Simulation summary

With PET-OMAD-S (machine-learned potential), we obtain for Nb4InSnC2 (space group P-6m2) (remark: without LO-TO splitting) a maximum zone-center phonon frequency (no LO-TO splitting) of 637 cm^-1.
Calculations on CmO2 (space group Fm-3m) with r2SCAN yield a bulk modulus K of 175 GPa.
Calculations on In3Al2PSb4 (space group C2) ((001) plane strained biaxially by -1.5%) with PBEsol yield an electron effective mass of 0.05 m₀.
Calculations on intermetallic AlW4Mo5 (space group P4/mmm) with EAM (force field) yield a bulk modulus K of 240 GPa.
Calculations on lead hafnate (space group Ima2) with HSE06 yield a length of lattice vector a of 5.504 Å, a b-axis length of 9.877 Å, a c-axis length of 5.531 Å, a calculated density of 9.581 g/cm^3, an average nearest-neighbor distance ⟨dNN⟩ of 2.112 Å and a minimum first-shell distance around O of 2.020 Å.
With PBEsol, we obtain for intermetallic FeRu2Rh (space group I-4m2) (remark: not the ground state) a magnetization M of 0.52 μB/atom.
Calculations on CdZn3S3Se (space group P3m1) with Stillinger-Weber (force field) (remark: without LO-TO splitting) yield a maximum zone-center phonon frequency (no LO-TO splitting) of 456 cm^-1.
Calculations on the francium sodium lithium sulfide Fr2NaLiS2 (space group P-4m2) with PET-MAD-S 1.6 (machine-learned potential) yield an elastic modulus C44 of 10.22 GPa, a Poisson's ratio (Hill) of 0.251, an isotropic aggregate VP of 1.987 km/s, a transverse elastic wave velocity in the polycrystal of 1.146 km/s and a θD from the mean sound velocity of 122.0 K.
Calculations on intermetallic Fe5PdNi6 (space group Immm) with PBEsol yield a magnetization M of 1.45 μB/atom.
Calculations on Pb5Si8C (space group R3m) with SevenNet-0 (machine-learned potential) (remark: without LO-TO splitting) yield a maximum zone-center phonon frequency (no LO-TO splitting) of 668 cm^-1.
With PBE0, we obtain for carbon subsulfide (space group Cmce) a computed direct band gap of 3.624 eV.
With r²SCAN+D4, we obtain for the magnesium zinc sulfide Mg4ZnS5 (space group R-3m) a heat of formation of -1.55 eV per atom.
With PET-OMat-S+D3(BJ) (machine-learned potential), we obtain for Al2InGaSe2S2 (space group Cm) (Cm atomic arrangement with 67% mixed pairs) (remark: doubtful: it relaxed to a cell whose proportions differ from the given one's by over 8%) a mean atomic volume of 23.8 Å³ per atom.
Calculations on Ba2CuSi2O7 (space group P-421m) with HSE06 yield a maximum spin magnetic moment on a single atom of 0.783 μ_B.
With rVV10, we obtain for manganese dihydride (space group I4/mmm) (at 15 GPa) (remark: not the ground state) a magnetization M of 0.00 μB/atom.
With PET-OMat-S (machine-learned potential), we obtain for the strontium silver aluminum selenide SrAg2AlSe4 (space group I222) a shear modulus (VRH average) of 16.39 GPa, a Hill Young's modulus EH of 43.59 GPa, a Poisson's ratio (Hill) of 0.330, an isotropic aggregate VP of 3.490 km/s, a transverse elastic wave velocity in the polycrystal of 1.758 km/s and a θD from the mean sound velocity of 199.9 K.
With HSE06+D3, we obtain for C12H14Cl2N2O8 (space group P-1) (at 4.5 GPa) a computed bandgap of 4.70 eV.
Calculations on Ru7Rh2Ni (space group P3m1) (-3% biaxial strain in the (0001) plane) with optB86b-vdW yield a density of electronic states g(E) within roughly 0.2 eV on either side of the Fermi level of 0.980 states/eV per atom.
With TPSS, we obtain for RuB (space group P-6m2) (-0.8% uniaxial strain along [11-20]) a density of electronic states g(E) within roughly 0.2 eV on either side of the Fermi level of 0.273 states/eV per atom and a Fermi-surface average of vF of 6.672 10⁵ m/s.
Calculations on Cu2CdSiS2Se2 (space group C2) with r2SCAN yield a mean atomic volume of 20.7 Å³ per atom.
With N12, we obtain for the iron cobalt boride Fe2CoB2 (space group Immm) (at 10 GPa) a magnetization M of 0.68 μB/atom.
Calculations on Sn5Si4C (space group Imm2) with HSE06 yield a density of electronic states g(E) within roughly 0.2 eV on either side of the Fermi level of 0.124 states/eV per atom.
Calculations on intermetallic Pd4NiCuGa2 (space group P4/mmm) with HSE06 yield a lowest ω_opt(Γ) (< 0 if imaginary) of 32.47 cm^-1.
With WC, we obtain for Sc2S2Se (space group Immm) (shear strain of +3% between the [001] and [100] directions) a hole effective mass mh* harmonically averaged over directions of 0.327 m₀.